{"compound": "amorphous In-Zn oxide (In:Zn = 1:2)", "system": "O atom (bonded to 2 In and 2 Zn; 3.39 Å from the defect) at an O vacancy holding one H (charge -1; as H on metal; the missing O was bonded to 4 Zn; nearest metals Zn at 1.7 Å, Zn at 1.7 Å, Zn at 1.9 Å, Zn at 2.3 Å and Zn at 3.2 Å)", "method": "r2SCAN", "remark": "not checked against measurements; a learned potential made the glass; it may ionize in a larger cell; metals trap two of the electrons, and in HSE06 such forms are almost never as stable as charge +1; without the cell's charged background, about 0.2 eV higher per unit of positive charge; with the core hole its sign may differ", "initial-state contribution to the O 1s binding energy shift from the average over O atoms in the defect-free film [eV]": -0.01, "ΔE_B(O 1s, initial state) with respect to the same site in the defect-free cell [eV]": -0.01}
{"compound": "non-crystalline In–Ga–Zn oxide with [In]:[Ga]:[Zn] = 1:4:1", "system": "O atom (bonded to 1 In and 2 Ga; 2.35 Å from the defect) at interstitial H (charge -1; as a hydroxyl; nearest metals Zn at 2.7 Å, In at 2.7 Å, In at 3.1 Å, Zn at 3.2 Å and Ga at 3.3 Å)", "method": "r2SCAN", "remark": "not checked against measurements; a learned potential made the glass; metals trap two of the electrons, and in HSE06 such forms are almost never as stable as charge +1; without the cell's charged background, about 0.2 eV higher per unit of positive charge; with the core hole its sign may differ", "initial-state contribution to the O 1s binding energy shift from the average over O atoms in the defect-free film [eV]": -0.43, "ΔE_B(O 1s, initial state) with respect to the same site in the defect-free cell [eV]": 0.23}
{"compound": "amorphous Ga-Zn mixed oxide with a molar Ga-to-Zn ratio of 5:1", "system": "O atom (bonded to 2 Ga and 2 Zn; 3.27 Å from the defect) at an O vacancy with one H 2.1 Å away (charge -1; as H on metal; the missing O was bonded to 3 Ga; the metals nearest to the vacant site are Ga at 1.5 Å, Ga at 1.7 Å, Ga at 2.5 Å, Ga at 3.5 Å and Zn at 3.5 Å)", "method": "r2SCAN", "remark": "not checked against measurements; a learned potential made the glass; metals trap two of the electrons; without the cell's charged background, about 0.2 eV higher per unit of positive charge; with the core hole its sign may differ", "initial-state contribution to the O 1s binding energy shift from the average over O atoms in the defect-free film [eV]": -0.02, "ΔE_B(O 1s, initial state) with respect to the same site in the defect-free cell [eV]": -0.49}
{"compound": "non-crystalline In–Ga–Zn oxide with [In]:[Ga]:[Zn] = 1:3:2", "system": "O atom (bonded to 1 In, 1 Ga and 2 Zn; 2.90 Å from the defect) at an O vacancy (charge +2; the missing O was bonded to 1 In, 2 Ga and 1 Zn; nearest metals In at 2.1 Å, Zn at 2.3 Å, Ga at 2.4 Å, Ga at 2.4 Å and In at 2.8 Å)", "method": "r2SCAN", "remark": "not checked against measurements; a learned potential made the glass; without the cell's charged background, about 0.2 eV higher per unit of positive charge; with the core hole its sign may differ", "initial-state contribution to the O 1s binding energy shift from the average over O atoms in the defect-free film [eV]": 0.32, "ΔE_B(O 1s, initial state) with respect to the same site in the defect-free cell [eV]": 0.04}
{"compound": "amorphous In-Ga mixed oxide with a molar In-to-Ga ratio of 2:1", "system": "O atom (bonded to 2 In and 1 Ga; to 3 In and 1 Ga without the defect; 3.26 Å from the defect) at an O vacancy holding one H (charge -1; as H on metal; the missing O was bonded to 4 In; nearest metals In at 2.0 Å, In at 2.2 Å, In at 2.4 Å, In at 2.6 Å and Ga at 3.4 Å)", "method": "r2SCAN", "remark": "not checked against measurements; a learned potential made the glass; it may ionize in a larger cell; metals trap two of the electrons, and in HSE06 such forms are almost never as stable as charge +1; includes a lasting rearrangement of the glass; without the cell's charged background, about 0.2 eV higher per unit of positive charge; with the core hole its sign may differ", "initial-state contribution to the O 1s binding energy shift from the average over O atoms in the defect-free film [eV]": -0.43, "ΔE_B(O 1s, initial state) with respect to the same site in the defect-free cell [eV]": -0.47}
{"compound": "non-crystalline In–Ga–Zn oxide with [In]:[Ga]:[Zn] = 5:1:6", "system": "O atom (bonded to 1 Ga and 3 Zn; to 1 Ga and 2 Zn without the defect; 2.56 Å from the defect) at an O vacancy holding one H (charge -1; as H on metal; the missing O was bonded to 1 In, 1 Ga and 2 Zn; nearest metals Ga at 1.5 Å, Zn at 1.9 Å, In at 2.0 Å, Zn at 2.7 Å and Zn at 2.8 Å)", "method": "r2SCAN", "remark": "not checked against measurements; a learned potential made the glass; it may ionize in a larger cell; metals trap two of the electrons, and in HSE06 such forms are almost never as stable as charge +1; without the cell's charged background, about 0.2 eV higher per unit of positive charge; with the core hole its sign may differ", "initial-state contribution to the O 1s binding energy shift from the average over O atoms in the defect-free film [eV]": 0.12, "ΔE_B(O 1s, initial state) with respect to the same site in the defect-free cell [eV]": 0.33}
{"compound": "non-crystalline In–Ga–Zn oxide with [In]:[Ga]:[Zn] = 4:1:1", "system": "O atom (bonded to 4 In; 2.88 Å from the defect) at an O vacancy holding two H (charge 0; as two H on metals; the missing O was bonded to 4 In; nearest metals In at 2.1 Å, In at 2.2 Å, In at 2.3 Å, In at 2.4 Å and Ga at 3.2 Å)", "method": "r2SCAN", "remark": "not checked against measurements; a learned potential made the glass; with the core hole its sign may differ", "initial-state contribution to the O 1s binding energy shift from the average over O atoms in the defect-free film [eV]": 0.25, "ΔE_B(O 1s, initial state) with respect to the same site in the defect-free cell [eV]": 0.15}
{"compound": "amorphous In-Ga-Zn oxide (In:Ga:Zn = 2:1:1)", "system": "O atom (bonded to 1 In, 1 Ga and 1 Zn; 3.18 Å from the defect) at an O vacancy holding one H (charge -1; as H on metal; the missing O was bonded to 1 Ga and 2 Zn; nearest metals Zn at 1.6 Å, Ga at 1.6 Å, Zn at 2.6 Å, Zn at 2.7 Å and Zn at 3.4 Å)", "method": "r2SCAN", "remark": "not checked against measurements; a learned potential made the glass; it may ionize in a larger cell; metals trap two of the electrons, and in HSE06 such forms are almost never as stable as charge +1; without the cell's charged background, about 0.2 eV higher per unit of positive charge; with the core hole its sign may differ", "initial-state contribution to the O 1s binding energy shift from the average over O atoms in the defect-free film [eV]": -0.23, "ΔE_B(O 1s, initial state) with respect to the same site in the defect-free cell [eV]": -0.08}
{"compound": "non-crystalline In–Ga–Zn oxide with [In]:[Ga]:[Zn] = 3:1:1", "system": "O atom (bonded to 3 In and 1 Zn; 2.93 Å from the defect) at an O vacancy holding two H (charge 0; as two H on metals; the missing O was bonded to 2 In and 1 Ga; nearest metals In at 1.8 Å, Ga at 2.0 Å, In at 2.9 Å, Zn at 3.1 Å and In at 3.3 Å)", "method": "r2SCAN", "remark": "not checked against measurements; a learned potential made the glass; includes a lasting rearrangement of the glass; with the core hole its sign may differ", "initial-state contribution to the O 1s binding energy shift from the average over O atoms in the defect-free film [eV]": -0.04, "ΔE_B(O 1s, initial state) with respect to the same site in the defect-free cell [eV]": 0.02}
{"compound": "amorphous In-Ga mixed oxide with a molar In-to-Ga ratio of 1:5", "system": "O atom (bonded to 3 Ga; 3.69 Å from the defect) at an O vacancy with two H 4.0 and 5.8 Å away (charge +2; as one H on metal and a hydroxyl; the missing O was bonded to 3 Ga; the metals nearest to the vacant site are Ga at 2.1 Å, Ga at 2.2 Å, Ga at 2.6 Å, Ga at 2.8 Å and Ga at 3.0 Å)", "method": "r2SCAN", "remark": "not checked against measurements; a learned potential made the glass; includes a lasting rearrangement of the glass; without the cell's charged background, about 0.2 eV higher per unit of positive charge; with the core hole its sign may differ", "initial-state contribution to the O 1s binding energy shift from the average over O atoms in the defect-free film [eV]": 0.34, "ΔE_B(O 1s, initial state) with respect to the same site in the defect-free cell [eV]": -0.29}
{"compound": "amorphous In-Zn oxide (In:Zn = 1:3)", "system": "O atom (bonded to 2 In and 2 Zn; 2.76 Å from the defect) at an O vacancy holding two H (charge +2; as one H on metal and a hydroxyl; the missing O was bonded to 1 In and 3 Zn; nearest metals In at 1.9 Å, Zn at 2.2 Å, Zn at 2.2 Å, Zn at 2.3 Å and In at 3.3 Å)", "method": "r2SCAN", "remark": "not checked against measurements; a learned potential made the glass; without the cell's charged background, about 0.2 eV higher per unit of positive charge; with the core hole its sign may differ", "initial-state contribution to the O 1s binding energy shift from the average over O atoms in the defect-free film [eV]": 0.51, "ΔE_B(O 1s, initial state) with respect to the same site in the defect-free cell [eV]": 0.34}
{"compound": "amorphous In-Ga-Zn oxide (In:Ga:Zn = 3:2:1)", "system": "O atom (bonded to 2 In and 1 Ga; 2.57 Å from the defect) at an O vacancy with one H 2.4 Å away (charge -1; as H on metal; the missing O was bonded to 1 In, 1 Ga and 2 Zn; the metals nearest to the vacant site are In at 1.7 Å, In at 1.9 Å, Ga at 2.5 Å, In at 2.5 Å and In at 3.4 Å)", "method": "r2SCAN", "remark": "not checked against measurements; a learned potential made the glass; it may ionize in a larger cell; metals trap two of the electrons, and in HSE06 such forms are almost never as stable as charge +1; without the cell's charged background, about 0.2 eV higher per unit of positive charge; with the core hole its sign may differ", "initial-state contribution to the O 1s binding energy shift from the average over O atoms in the defect-free film [eV]": 0.01, "ΔE_B(O 1s, initial state) with respect to the same site in the defect-free cell [eV]": 0.06}
{"compound": "amorphous In-Ga mixed oxide with a molar In-to-Ga ratio of 1:1", "system": "O atom (bonded to 2 In and 1 Ga; to 2 In and 2 Ga without the defect; 2.73 Å from the defect) at an O vacancy with one H 3.4 Å away (charge -1; as H on metal; the missing O was bonded to 3 In and 1 Ga; the metals nearest to the vacant site are In at 1.5 Å, In at 2.0 Å, Ga at 2.2 Å, In at 3.3 Å and Ga at 3.6 Å)", "method": "r2SCAN", "remark": "not checked against measurements; a learned potential made the glass; metals trap two of the electrons, and in HSE06 such forms are almost never as stable as charge +1; without the cell's charged background, about 0.2 eV higher per unit of positive charge; with the core hole its sign may differ", "initial-state contribution to the O 1s binding energy shift from the average over O atoms in the defect-free film [eV]": 0.09, "ΔE_B(O 1s, initial state) with respect to the same site in the defect-free cell [eV]": -0.05}
{"compound": "non-crystalline In–Ga–Zn oxide with [In]:[Ga]:[Zn] = 1:2:1", "system": "O atom (bonded to 1 In, 1 Ga and 1 Zn; 2.54 Å from the defect) at interstitial H (charge -1; as H on metal; nearest metals Zn at 1.6 Å, Ga at 1.9 Å, Ga at 3.0 Å, Ga at 3.1 Å and Ga at 3.2 Å)", "method": "r2SCAN", "remark": "not checked against measurements; a learned potential made the glass; usually not the lowest form at this charge; without the cell's charged background, about 0.2 eV higher per unit of positive charge; with the core hole its sign may differ", "initial-state contribution to the O 1s binding energy shift from the average over O atoms in the defect-free film [eV]": -0.50, "ΔE_B(O 1s, initial state) with respect to the same site in the defect-free cell [eV]": -0.39}
{"compound": "amorphous Ga-Zn mixed oxide with a molar Ga-to-Zn ratio of 2:1", "system": "O atom (bonded to 2 Ga and 2 Zn; to 1 Ga and 2 Zn without the defect; 2.75 Å from the defect) at interstitial H (charge -1; as H on metal; nearest metals Ga at 1.6 Å, Zn at 1.8 Å, Ga at 3.0 Å, Ga at 3.1 Å and Ga at 3.2 Å)", "method": "r2SCAN", "remark": "not checked against measurements; a learned potential made the glass; usually not the lowest form at this charge; includes a lasting rearrangement of the glass; without the cell's charged background, about 0.2 eV higher per unit of positive charge; with the core hole its sign may differ", "initial-state contribution to the O 1s binding energy shift from the average over O atoms in the defect-free film [eV]": -0.59, "ΔE_B(O 1s, initial state) with respect to the same site in the defect-free cell [eV]": -0.11}
{"compound": "non-crystalline In–Ga–Zn oxide with [In]:[Ga]:[Zn] = 10:1:1", "system": "O atom (bonded to 3 In and 1 Zn; 3.05 Å from the defect) at an O vacancy with one H 2.7 Å away (charge -1; as H on metal; the missing O was bonded to 3 In; the metals nearest to the vacant site are Ga at 1.6 Å, In at 2.1 Å, In at 2.1 Å, In at 2.2 Å and In at 3.9 Å)", "method": "r2SCAN", "remark": "not checked against measurements; a learned potential made the glass; it may ionize in a larger cell; metals trap two of the electrons, and in HSE06 such forms are almost never as stable as charge +1; without the cell's charged background, about 0.2 eV higher per unit of positive charge; with the core hole its sign may differ", "initial-state contribution to the O 1s binding energy shift from the average over O atoms in the defect-free film [eV]": 0.10, "ΔE_B(O 1s, initial state) with respect to the same site in the defect-free cell [eV]": -0.01}
{"compound": "low-density amorphous InGaZnO4 (5.24 g/cm³)", "system": "O atom (neighbours Ga at 1.81 Å (which has 4 O), In at 2.06 Å (5 O), In at 2.11 Å (6 O); 2.13 Å from the defect) at an O vacancy (charge +2; the missing O was bonded to 1 In, 1 Ga and 1 Zn; nearest metals Ga at 2.4 Å, In at 2.5 Å, Zn at 2.6 Å, Ga at 2.8 Å and Zn at 3.3 Å)", "method": "r2SCAN", "remark": "not checked against measurements; a learned potential made the glass; without the cell's charged background, about 0.2 eV higher per unit of positive charge; with the core hole its sign may differ", "initial-state contribution to the O 1s binding energy shift from the average over O atoms in the defect-free film [eV]": 0.57, "ΔE_B(O 1s, initial state) with respect to the same site in the defect-free cell [eV]": 0.47}
{"compound": "amorphous In-Zn mixed oxide with a molar In-to-Zn ratio of 5:1", "system": "O atom (bonded to 3 In and 1 Zn; 3.36 Å from the defect) at an O vacancy with one H 2.8 Å away (charge -1; as H on metal; the missing O was bonded to 3 In; the metals nearest to the vacant site are In at 1.5 Å, In at 1.9 Å, In at 2.3 Å, In at 2.8 Å and In at 3.4 Å)", "method": "r2SCAN", "remark": "not checked against measurements; a learned potential made the glass; metals trap two of the electrons, and in HSE06 such forms are almost never as stable as charge +1; without the cell's charged background, about 0.2 eV higher per unit of positive charge; with the core hole its sign may differ", "initial-state contribution to the O 1s binding energy shift from the average over O atoms in the defect-free film [eV]": -0.51, "ΔE_B(O 1s, initial state) with respect to the same site in the defect-free cell [eV]": -0.01}
{"compound": "amorphous In-Ga mixed oxide with a molar In-to-Ga ratio of 1:2", "system": "O atom (bonded to 3 Ga; 2.95 Å from the defect) at an O vacancy holding one H (charge +1; as H on metal; the missing O was bonded to 2 In and 2 Ga; nearest metals Ga at 1.9 Å, In at 2.1 Å, In at 2.3 Å, Ga at 2.5 Å and Ga at 3.7 Å)", "method": "r2SCAN", "remark": "not checked against measurements; a learned potential made the glass; the structure isn't a minimum in HSE06; without the cell's charged background, about 0.2 eV higher per unit of positive charge; with the core hole its sign may differ", "initial-state contribution to the O 1s binding energy shift from the average over O atoms in the defect-free film [eV]": -0.35, "ΔE_B(O 1s, initial state) with respect to the same site in the defect-free cell [eV]": -0.25}
{"compound": "non-crystalline In–Ga–Zn oxide with [In]:[Ga]:[Zn] = 2:1:3", "system": "O atom (bonded to 1 In, 1 Ga and 2 Zn; 3.12 Å from the defect) at interstitial H (charge +1; as a hydroxyl; nearest metals Ga at 2.2 Å, Zn at 2.4 Å, Zn at 2.6 Å, Ga at 2.9 Å and In at 2.9 Å)", "method": "r2SCAN", "remark": "not checked against measurements; a learned potential made the glass; without the cell's charged background, about 0.2 eV higher per unit of positive charge; with the core hole its sign may differ", "initial-state contribution to the O 1s binding energy shift from the average over O atoms in the defect-free film [eV]": 0.27, "ΔE_B(O 1s, initial state) with respect to the same site in the defect-free cell [eV]": -0.06}
{"compound": "amorphous In-Zn mixed oxide with a molar In-to-Zn ratio of 1:1", "system": "O atom (bonded to 4 Zn; 2.66 Å from the defect) at an O vacancy holding one H (charge -1; as H on metal; the missing O was bonded to 1 In and 2 Zn; nearest metals Zn at 1.7 Å, In at 1.9 Å, Zn at 2.0 Å, Zn at 3.1 Å and Zn at 3.4 Å)", "method": "r2SCAN", "remark": "not checked against measurements; a learned potential made the glass; it may ionize in a larger cell; metals trap two of the electrons, and in HSE06 such forms are almost never as stable as charge +1; without the cell's charged background, about 0.2 eV higher per unit of positive charge; with the core hole its sign may differ", "initial-state contribution to the O 1s binding energy shift from the average over O atoms in the defect-free film [eV]": -0.10, "ΔE_B(O 1s, initial state) with respect to the same site in the defect-free cell [eV]": -0.09}
{"compound": "amorphous In-Ga-Zn oxide (In:Ga:Zn = 1:1:2)", "system": "O atom (neighbours Ga at 1.86 Å (which has 4 O), In at 2.09 Å (5 O), In at 2.19 Å (6 O); 2.49 Å from the defect) at interstitial H (charge -1; as H on metal; nearest metals Zn at 1.6 Å, In at 1.9 Å, Ga at 2.5 Å, Ga at 3.0 Å and Ga at 3.4 Å)", "method": "r2SCAN", "remark": "not checked against measurements; a learned potential made the glass; usually not the lowest form at this charge; includes a lasting rearrangement of the glass; without the cell's charged background, about 0.2 eV higher per unit of positive charge; with the core hole its sign may differ", "initial-state contribution to the O 1s binding energy shift from the average over O atoms in the defect-free film [eV]": -0.40, "ΔE_B(O 1s, initial state) with respect to the same site in the defect-free cell [eV]": -0.56}
{"compound": "amorphous Ga2O3", "system": "O atom (bonded to 3 Ga; 3.42 Å from the defect) at an O vacancy with one H 2.5 Å away (charge -1; as H on metal; the missing O was bonded to 3 Ga; the metals nearest to the vacant site are Ga at 1.1 Å, Ga at 1.6 Å, Ga at 2.5 Å, Ga at 3.1 Å and Ga at 3.4 Å)", "method": "r2SCAN", "remark": "not checked against measurements; a learned potential made the glass; metals trap two of the electrons; without the cell's charged background, about 0.2 eV higher per unit of positive charge; with the core hole its sign may differ", "initial-state contribution to the O 1s binding energy shift from the average over O atoms in the defect-free film [eV]": 0.37, "ΔE_B(O 1s, initial state) with respect to the same site in the defect-free cell [eV]": 0.08}
{"compound": "amorphous In-Ga oxide (In:Ga = 3:1)", "system": "O atom (bonded to 3 In and 1 Ga; 3.29 Å from the defect) at an O vacancy (charge 0; the missing O was bonded to 3 In; nearest metals In at 1.6 Å, In at 2.2 Å, In at 2.6 Å, In at 2.8 Å and Ga at 3.0 Å)", "method": "r2SCAN", "remark": "not checked against measurements; a learned potential made the glass; with the core hole its sign may differ", "initial-state contribution to the O 1s binding energy shift from the average over O atoms in the defect-free film [eV]": 0.03, "ΔE_B(O 1s, initial state) with respect to the same site in the defect-free cell [eV]": 0.01}